Calculated properties

We ran r2SCAN on orthorhombic TiTa3Nb2 (space group Cmmm) and found that its Nb quadrupolar coupling magnitude is 14.9 MHz and its highest nuclear quadrupole resonance frequency of niobium is 2.46 MHz. When trigonal Rb2HfAs2S6 (space group P-3) is calculated with r²SCAN+rVV10, the Hf quadrupolar coupling magnitude is 196 MHz, the highest nuclear quadrupole resonance frequency of hafnium is 42.0 MHz, the principal EFG component V_zz at the As site is -18.3 ×10²¹ V/m², the quadrupole asymmetry parameter for arsenic is 0.00, the As quadrupolar coupling magnitude is 138 MHz and the highest nuclear quadrupole resonance frequency of arsenic is 68.9 MHz. When C10H20CaN2O8S2 (space group P-1) is calculated with r²SCAN+rVV10, the N quadrupolar coupling magnitude is 3.31 MHz, the highest nuclear quadrupole resonance frequency of nitrogen is 2.74 MHz, the principal EFG component V_zz at the S site is -2.63 ×10²¹ V/m², the quadrupole asymmetry parameter for sulfur is 0.62, the S quadrupolar coupling magnitude is 4.42 MHz and the highest nuclear quadrupole resonance frequency of sulfur is 2.34 MHz. When orthorhombic SrMgZn2F8 (space group Cmmm) is calculated with r2SCAN, the Mg quadrupolar coupling magnitude is 4.66 MHz, the highest nuclear quadrupole resonance frequency of magnesium is 1.33 MHz, the principal EFG component V_zz at the Zn site is 4.34 ×10²¹ V/m², the quadrupole asymmetry parameter for zinc is 0.98, the Zn quadrupolar coupling magnitude is 12.8 MHz and the highest nuclear quadrupole resonance frequency of zinc is 3.40 MHz. We ran r²SCAN+rVV10 on monoclinic Sr3InN (space group C2/m) and found that its N quadrupolar coupling magnitude is 0.587 MHz and its highest nuclear quadrupole resonance frequency of nitrogen is 0.466 MHz. We ran r2SCAN on tetragonal CaCu2O4 (space group I41/a) and found that its Cu quadrupolar coupling magnitude is 58.2 MHz, its highest nuclear quadrupole resonance frequency of copper is 29.3 MHz, its principal EFG component V_zz at the O site is -12.1 ×10²¹ V/m², its quadrupole asymmetry parameter for oxygen is 0.79, its O quadrupolar coupling magnitude is 7.48 MHz and its highest nuclear quadrupole resonance frequency of oxygen is 2.05 MHz. We ran r2SCAN on tetragonal SrCaRu2Si2 (space group P4mm) and found that its Ca quadrupolar coupling magnitude is 0.548 MHz, its highest nuclear quadrupole resonance frequency of calcium is 0.117 MHz, its principal EFG component V_zz at the Ru site is 9.58 ×10²¹ V/m², its quadrupole asymmetry parameter for ruthenium is 0.02, its Ru quadrupolar coupling magnitude is 107 MHz and its highest nuclear quadrupole resonance frequency of ruthenium is 32.0 MHz. We ran r²SCAN+rVV10 on Li2BaCl4 (space group I-42d) and found that its Ba quadrupolar coupling magnitude is 30.8 MHz, its highest nuclear quadrupole resonance frequency of barium is 15.4 MHz, its principal EFG component V_zz at the Cl site is 3.78 ×10²¹ V/m², its quadrupole asymmetry parameter for chlorine is 0.71, its Cl quadrupolar coupling magnitude is 7.46 MHz and its highest nuclear quadrupole resonance frequency of chlorine is 4.03 MHz. When monoclinic Sr2MnWO6 (space group C2/m) is calculated with r²SCAN+U, the Mn quadrupolar coupling magnitude is 5.97 MHz, the highest nuclear quadrupole resonance frequency of manganese is 1.69 MHz, the principal EFG component V_zz at the W site is 3.07 ×10²¹ V/m² and the quadrupole asymmetry parameter for tungsten is 0.58. When tetragonal Rb2HfBr5F (space group I4mm) is calculated with r²SCAN+rVV10, the Hf quadrupolar coupling magnitude is 2107 MHz, the highest nuclear quadrupole resonance frequency of hafnium is 452 MHz, the principal EFG component V_zz at the F site is 1.63 ×10²¹ V/m² and the quadrupole asymmetry parameter for fluorine is 0.00. We ran r2SCAN on tetragonal Zr2CrZn (space group P4/mmm) and found that its Cr quadrupolar coupling magnitude is 2.76 MHz, its highest nuclear quadrupole resonance frequency of chromium is 1.38 MHz, its principal EFG component V_zz at the Zn site is 0.46 ×10²¹ V/m², its quadrupole asymmetry parameter for zinc is 0.00, its Zn quadrupolar coupling magnitude is 1.34 MHz and its highest nuclear quadrupole resonance frequency of zinc is 0.403 MHz. We ran r2SCAN on hexagonal Hf3RhCu2Al3 (space group P-62m) and found that its Al quadrupolar coupling magnitude is 3.96 MHz and its highest nuclear quadrupole resonance frequency of aluminum is 1.17 MHz. We ran r2SCAN on tetragonal MnPdAl2 (space group P4/mmm) and found that its Pd quadrupolar coupling magnitude is 83.9 MHz, its highest nuclear quadrupole resonance frequency of palladium is 25.2 MHz, its principal EFG component V_zz at the Al site is -0.56 ×10²¹ V/m², its quadrupole asymmetry parameter for aluminum is 0.94, its Al quadrupolar coupling magnitude is 1.98 MHz and its highest nuclear quadrupole resonance frequency of aluminum is 0.529 MHz. When cubic SrMgNiH4 (space group P213) is calculated with r2SCAN, the Mg quadrupolar coupling magnitude is 12.8 MHz, the highest nuclear quadrupole resonance frequency of magnesium is 3.83 MHz, the principal EFG component V_zz at the Ni site is -4.13 ×10²¹ V/m², the quadrupole asymmetry parameter for nickel is 0.00, the Ni quadrupolar coupling magnitude is 16.2 MHz and the highest nuclear quadrupole resonance frequency of nickel is 8.10 MHz. When monoclinic Ca2LaMoO6 (space group P21/c) is calculated with r²SCAN+U, the La quadrupolar coupling magnitude is 67.4 MHz, the highest nuclear quadrupole resonance frequency of lanthanum is 13.9 MHz, the principal EFG component V_zz at the Mo site is 4.90 ×10²¹ V/m², the quadrupole asymmetry parameter for molybdenum is 0.77, the Mo quadrupolar coupling magnitude is 2.61 MHz and the highest nuclear quadrupole resonance frequency of molybdenum is 0.716 MHz. We ran r2SCAN on orthorhombic Sc2HfP (space group Cmcm) and found that its Hf quadrupolar coupling magnitude is 1648 MHz, its highest nuclear quadrupole resonance frequency of hafnium is 348 MHz, its principal EFG component V_zz at the P site is -2.13 ×10²¹ V/m² and its quadrupole asymmetry parameter for phosphorus is 0.92. We ran r2SCAN on Sr3ZnON2 (space group P4/mmm) and found that its O quadrupolar coupling magnitude is 1.36 MHz, its highest nuclear quadrupole resonance frequency of oxygen is 0.409 MHz, its principal EFG component V_zz at the N site is 3.51 ×10²¹ V/m², its quadrupole asymmetry parameter for nitrogen is 0.00, its N quadrupolar coupling magnitude is 1.74 MHz and its highest nuclear quadrupole resonance frequency of nitrogen is 1.30 MHz. We ran r2SCAN on hexagonal KSr(CO3)F (space group P-6m2) and found that its O quadrupolar coupling magnitude is 6.97 MHz, its highest nuclear quadrupole resonance frequency of oxygen is 1.85 MHz, its principal EFG component V_zz at the F site is -1.09 ×10²¹ V/m² and its quadrupole asymmetry parameter for fluorine is 0.00. We ran r2SCAN on tetragonal BaZnIn2Sn (space group I4mm) and found that its Zn quadrupolar coupling magnitude is 0.398 MHz, its highest nuclear quadrupole resonance frequency of zinc is 0.120 MHz, its principal EFG component V_zz at the In site is 9.07 ×10²¹ V/m², its quadrupole asymmetry parameter for indium is 0.67, its In quadrupolar coupling magnitude is 169 MHz and its highest nuclear quadrupole resonance frequency of indium is 27.2 MHz. When Bi6TaO12 (space group R-3) is calculated with r2SCAN, the Ta quadrupolar coupling magnitude is 88.4 MHz and the highest nuclear quadrupole resonance frequency of tantalum is 19.0 MHz. We ran r2SCAN on HfZrIr4Zn2 (space group P4/mmm) and found that its Zr quadrupolar coupling magnitude is 0.716 MHz and its highest nuclear quadrupole resonance frequency of zirconium is 0.215 MHz. We ran r²SCAN+U on monoclinic Ba2Mn(HPO4)2(H2PO4)2 (space group P21/c) and found that its Mn quadrupolar coupling magnitude is 20.4 MHz and its highest nuclear quadrupole resonance frequency of manganese is 6.06 MHz. When orthorhombic Ba2MnZrSe5 (space group Cmc21) is calculated with r²SCAN+rVV10, the Zr quadrupolar coupling magnitude is 33.3 MHz and the highest nuclear quadrupole resonance frequency of zirconium is 9.75 MHz. We ran r2SCAN on rhombohedral Hf2InN (space group R3m) and found that its N quadrupolar coupling magnitude is 0.161 MHz and its highest nuclear quadrupole resonance frequency of nitrogen is 0.121 MHz. We ran r2SCAN on Na2CrSb2S6 (space group C2/m) and found that its Cr quadrupolar coupling magnitude is 7.76 MHz, its highest nuclear quadrupole resonance frequency of chromium is 3.96 MHz, its principal EFG component V_zz at the Sb site is 5.15 ×10²¹ V/m², its quadrupole asymmetry parameter for antimony is 0.60, its Sb quadrupolar coupling magnitude is 67.6 MHz and its highest nuclear quadrupole resonance frequency of antimony is 19.1 MHz. We ran r²SCAN+rVV10 on hexagonal CsMgCl3 (space group P63/mmc) and found that its Mg quadrupolar coupling magnitude is 1.09 MHz, its highest nuclear quadrupole resonance frequency of magnesium is 0.328 MHz, its principal EFG component V_zz at the Cl site is -4.65 ×10²¹ V/m², its quadrupole asymmetry parameter for chlorine is 0.28, its Cl quadrupolar coupling magnitude is 9.19 MHz and its highest nuclear quadrupole resonance frequency of chlorine is 4.65 MHz. When tetragonal CsMnBi (space group P4/nmm) is calculated with r²SCAN+rVV10, the Mn quadrupolar coupling magnitude is 12.2 MHz, the highest nuclear quadrupole resonance frequency of manganese is 3.67 MHz, the principal EFG component V_zz at the Bi site is -0.50 ×10²¹ V/m², the quadrupole asymmetry parameter for bismuth is 0.00, the Bi quadrupolar coupling magnitude is 5.15 MHz and the highest nuclear quadrupole resonance frequency of bismuth is 0.858 MHz. When orthorhombic CrFeCoGe (space group Imm2) is calculated with r2SCAN, the Ge quadrupolar coupling magnitude is 6.37 MHz and the highest nuclear quadrupole resonance frequency of germanium is 0.994 MHz. When orthorhombic SrLaAuSi3 (space group Fmmm) is calculated with r2SCAN, the La quadrupolar coupling magnitude is 4.13 MHz and the highest nuclear quadrupole resonance frequency of lanthanum is 0.884 MHz. We ran r2SCAN on monoclinic BaCu(SeO3)2 (space group C2/c) and found that its Cu quadrupolar coupling magnitude is 30.1 MHz, its highest nuclear quadrupole resonance frequency of copper is 15.2 MHz, its principal EFG component V_zz at the Se site is -34.4 ×10²¹ V/m² and its quadrupole asymmetry parameter for selenium is 0.11. When tetragonal LaAu8Zn4 (space group I4/mmm) is calculated with r2SCAN, the Zn quadrupolar coupling magnitude is 6.53 MHz and the highest nuclear quadrupole resonance frequency of zinc is 1.75 MHz. When orthorhombic CuZrTiO5 (space group P212121) is calculated with r²SCAN+U, the Zr quadrupolar coupling magnitude is 24.4 MHz, the highest nuclear quadrupole resonance frequency of zirconium is 7.17 MHz, the principal EFG component V_zz at the Ti site is 3.61 ×10²¹ V/m², the quadrupole asymmetry parameter for titanium is 0.96, the Ti quadrupolar coupling magnitude is 21.5 MHz and the highest nuclear quadrupole resonance frequency of titanium is 4.16 MHz.